formula  symmetry  case  theory  remark  gallium-69 contact hyperfine constant [MHz]  dipolar hyperfine coupling T(⁶⁹Ga) (A∥ = A<sub>iso</sub> + 2T) [MHz]
zinc-blende GaAs  F-43m  N on As's site next to Se on As's site, charge 0, spin 1/2, about Cs symmetry, nucleus: Ga with 1 N at 2.04 Å, 2 As at 2.50 Å and 1 Se at 2.70 Å, with the most spin  HSE06 hybrid DFT  this charge is never the stable one; the cell is far too small for this state; the isotropic part lacks core polarization  1257  1.49